First-principles data

1. a-HfO2 with OH coverage of 6.7 nm⁻², surface Hf atom (bonded to 6 O, and to N of the adsorbate; 3.2 Å below the adsorbate-free surface's top heavy atom) beside intact adsorbed SiH3(NEt2), coverage 0.84 × 10¹⁴ cm⁻²: HSE06 ΔSCF on r2SCAN+rVV10 geometries (remark: its lab check passed, but had no case like this; one small patch, and a learned potential made the glass; its calibration, in a metal, may not carry over; less sure for a transition metal in a compound) binding energy Eb of the hafnium 4f7/2 level with respect to the vacuum level of the surface without adsorbates (calibrated to one measured line) 20.84 eV